{"compound": "reaction 22/7 Mo5Si3(s) + Mo(C6H6)2(g) → 33/7 MoSi2(s) + 12 MoC(s) + 6 H2(g)", "method": "rev-vdW-DF2", "remark": "this method missed its lab check, putting depositions too far uphill", "reaction energy without zero-point or thermal corrections [eV]": -4.18, "free energy change of the reaction at 200 °C, 1 bar of each gas [eV]": -7.85, "free energy change of the reaction at 300 °C, 1 bar of each gas [eV]": -8.28, "free energy change of the reaction at 400 °C, 1 bar of each gas [eV]": -8.75}
{"compound": "rhombohedral platinum cobalt oxide", "space_group": "R-3m", "system": "delafossite structure, uniaxial tension along [10-10], all other stress components relaxed", "method": "GGA-PBEsol", "remark": "not checked against measurements", "engineering tensile strain at peak stress [%]": 17.5}
{"compound": "sublimation 1/2 Mg2(hmds)2(C7H12N3)2(s) → MgC13H30N4Si2(g) (C7H12N3 has SMILES C1CN=C2[N-]CCCN2C1)", "system": "molecular crystal, space group Pbca, 4 formula units per primitive cell, an ordered model of a disordered crystal", "method": "r2SCAN+rVV10//rev-vdW-DF2", "remark": "the same calculation in rev-vdW-DF2 missed its lab check on differences between like compounds", "energy of sublimation in the static-lattice approximation [kJ/mol]": 206.7, "subl. enthalpy (298 K, ΔE_static − 2RT approximation) [kJ/mol]": 201.7}
{"compound": "amorphous In-Ga-Zn-O (In:Ga:Zn = 3:1:2)", "system": "O atom (bonded to 3 In and 1 Zn; 2.94 Å from the defect) at an O vacancy (charge 0; the missing O was bonded to 3 In and 1 Ga; nearest metals In at 1.5 Å, Ga at 1.8 Å, In at 2.3 Å, In at 2.4 Å and Zn at 3.0 Å)", "method": "r²SCAN", "remark": "such values missed their lab check; a learned potential made the glass; it may ionize in a larger cell; the sign means little, as η is near 1", "oxygen-17 quadrupolar coupling C_Q [MHz]": -2.30, "η_Q": 0.91}